Computed values

PBEsol gives orthorhombic KNaLi2Te2 in #49 (2/2 superlattice) an average distance from Na to its 9 nearest neighbors of 3.381 Å.